Calculated properties

Formula	System	Method	Remark	0 K thermochemical limit for the reaction [eV]
the gas-phase dissociative electron attachment e⁻ + Ni(O)H → NiO⁻ + H	-	CCSD(T)//ωB97X-D3(BJ)	not checked against measurements; a ground state's spin is unsure	0.37
gas-phase dissociative ionization e⁻ + Co(CO)(NO)(NCMe) → Co(NO)(NCMe)⁺ (rearranged) + CO + 2 e⁻	NCMe: acetonitrile	r²SCAN-D4//ωB97X-D3(BJ)	not checked against measurements; a ground state's spin is unsure	7.90
gas-phase negative ion formation via e⁻ + CH₂I → CHI⁻ + H	-	r²SCAN-D4//ωB97X-D3(BJ)	not checked against measurements	2.69
the gas-phase dissociative ionization e⁻ + WO2 → WO + O⁺ + 2 e⁻	-	B2GP-PLYP-D3(BJ)//ωB97X-D3(BJ)	not checked against measurements; a ground state's spin is unsure	20.54
process SiH₃O(g) + e⁻ → Si(O)H₂(g) + H⁺(g) + 2e⁻	parent molecule: siloxy radical	PBE0-D3(BJ)//ωB97X-D3(BJ)	not checked against measurements	15.00
process RuFCl₂(g) + e⁻ → RuCl₂(g) + F⁺(g) + 2e⁻	-	PBE0-D3(BJ)//ωB97X-D3(BJ)	not checked against measurements	20.70
the gas-phase dissociative ionization e⁻ + Nb(O)Me → NbO + CH3⁺ + 2 e⁻	-	ωB97M-V//ωB97X-D3(BJ)	not checked against measurements	12.36
the gas-phase dissociative electron attachment e⁻ + MgH(OEt) → Mg(OEt)⁻ + H	-	B2GP-PLYP-D3(BJ)//ωB97X-D3(BJ)	not checked against measurements	1.74
gas-phase dissociative electron attachment e⁻ + IrCp(CO)(NH3) → IrCp(CO)⁻ + NH3	-	B2GP-PLYP-D3(BJ)//ωB97X-D3(BJ)	not checked against measurements	-0.09
gas-phase ion-pair formation e⁻ + SiPh(OMe) → SiPh⁺ + OCH3⁻ + e⁻	-	ωB97M-V//ωB97X-D3(BJ)	not checked against measurements	9.61
process InCl₃(CO)(g) + e⁻ → InCl₂(CO)(g) + Cl⁺(g) + 2e⁻	-	PBE0-D3(BJ)//ωB97X-D3(BJ)	not checked against measurements	16.72
Br⁻ production by DEA to gas-phase IrO₂Br₂ with IrO₂Br as the neutral fragment	-	r²SCAN-D4//ωB97X-D3(BJ)	not checked against measurements	-2.04
the gas-phase dissociative electron attachment e⁻ + SnH2(CF3) → SnH2⁻ + CF3	-	CCSD(T)//ωB97X-D3(BJ)	not checked against measurements	0.48
gas-phase dissociative ionization e⁻ + GaMeCl → GaCl⁺ + CH3 + 2 e⁻	-	B2GP-PLYP-D3(BJ)//ωB97X-D3(BJ)	not checked against measurements	10.66
the gas-phase dissociative electron attachment e⁻ + TeHEt → TeH + C2H5⁻	-	CCSD(T)//ωB97X-D3(BJ)	not checked against measurements	2.35
the gas-phase ion-pair formation e⁻ + PH2(NEt2) → PH(NEt2)⁺ + H⁻ + e⁻	-	B2GP-PLYP-D3(BJ)//ωB97X-D3(BJ)	not checked against measurements	8.93
gas-phase ion-pair formation e⁻ + InBr3(NCMe) → InBr2(NCMe)⁺ + Br⁻ + e⁻	NCMe: acetonitrile	ωB97M-V//ωB97X-D3(BJ)	not checked against measurements	6.63
the gas-phase dissociative electron attachment e⁻ + Al(NEt2) → Al + NEt2⁻	-	PBE0-D3(BJ)//ωB97X-D3(BJ)	not checked against measurements	2.97
gas-phase electron-impact dissociative ionization e + Ni(C₂H₄)(CO) → Ni(C₂H₄)⁺ + CO + 2e	-	r²SCAN-D4//ωB97X-D3(BJ)	not checked against measurements	9.52
the gas-phase dissociative ionization e⁻ + SOBr → SBr + O⁺ + 2 e⁻	-	ωB97M-V//ωB97X-D3(BJ)	not checked against measurements; unsure, as CCSD(T) disagrees	18.42
gas-phase dissociative electron attachment e⁻ + AsCl2(SMe) → AsCl2 + SMe⁻	-	r²SCAN-D4//ωB97X-D3(BJ)	not checked against measurements	0.72
the gas-phase dissociative electron attachment e⁻ + InH2(hmds) → InH2⁻ + hmds	hmds: bis(trimethylsilyl)amido	ωB97M-V//ωB97X-D3(BJ)	not checked against measurements	2.17
the gas-phase ion-pair formation e⁻ + HfF2(NMe2)2 → HfF(NMe2)2⁺ + F⁻ + e⁻	-	B2GP-PLYP-D3(BJ)//ωB97X-D3(BJ)	not checked against measurements	9.54
e + SiF₃Cl → Cl + SiF₃+ + 2e (dissociative ionization, gas phase)	-	ωB97M-V//ωB97X-D3(BJ)	not checked against measurements	14.11
gas-phase dissociative ionization e⁻ + SbCl2(NHMe) → SbCl(NHMe)⁺ + Cl + 2 e⁻	-	B2GP-PLYP-D3(BJ)//ωB97X-D3(BJ)	not checked against measurements	10.40
gas-phase dissociative electron attachment e⁻ + MoO2Cl(NEtMe) → MoOCl(NEtMe) + O⁻	-	ωB97M-V//ωB97X-D3(BJ)	not checked against measurements; a ground state's spin is unsure	4.79
gas-phase dissociative electron attachment e⁻ + iPrNH2 → CH3CH(CH2)NH2⁻ + H	parent molecule: isopropylamine	PBE0-D3(BJ)//ωB97X-D3(BJ)	not checked against measurements	4.03
gas-phase electron-impact dissociative ionization e + CHF₂CH₂ → CHF₂⁺ + CH₂ + 2e	parent molecule: 2,2-difluoroethyl radical	B2GP-PLYP-D3(BJ)//ωB97X-D3(BJ)	not checked against measurements	13.02
the gas-phase dissociative electron attachment e⁻ + Ge(SiH3)4 → Ge(SiH3)3⁻ + SiH3	-	ωB97M-V//ωB97X-D3(BJ)	not checked against measurements	0.43
dissociative electron attachment to gas-phase AlCl₂(NH₂) producing AlCl₂⁻ and NH₂	-	CCSD(T)//ωB97X-D3(BJ)	not checked against measurements	2.26
gas-phase negative ion formation via e⁻ + NH₂Cl → NHCl⁻ + H	-	ωB97M-V//ωB97X-D3(BJ)	not checked against measurements	2.65
the gas-phase dissociative electron attachment e⁻ + ZrOI → ZrO + I⁻	-	ωB97M-V//ωB97X-D3(BJ)	not checked against measurements; a ground state's spin is unsure; spin-contaminated	0.38